compound	space group	theory	remark	ΔE_f [eV atom⁻¹]	expt.
Na2Ag2SeTe	P-6m2	HSE06 hybrid DFT	doubtful: it includes the strain energy of another functional's geometry	-0.7	-
CuRhYSi2	I-4m2	r²SCAN-L	-	-0.8	-
TiTaRe2	Pmmm	r²SCAN+SOC	-	-0.3	-
Cs2RuBr6	Fm-3m	r2SCAN meta-GGA	-	-1.3	-
HfMnRu2	P4/mmm	AM05	doubtful: it includes the strain energy of another functional's geometry	-0.3	-
beta-ZrSi	Cmcm	DFT (PBEsol)	-	-1.0	ZrSi (orthorhombic): formation enthalpy = -35.4 kcal/mol
Ag3Ru3MoW	Amm2	PET-OMAD-S (machine-learned potential)	-	0.4	-
TiVN	P4/nmm	SOGGA	-	-1.4	-
GaIn6NAs6	R3m	DFT-LDA	doubtful: it includes the strain energy of another functional's geometry	-0.1	-
SnIn3Ag8	Imm2	r2SCAN meta-GGA	-	0.0	-
AlGeS	R-3m	DFT-LDA	-	-0.6	-
AgNiY	Cmcm	HSE06 hybrid DFT	-	-0.3	-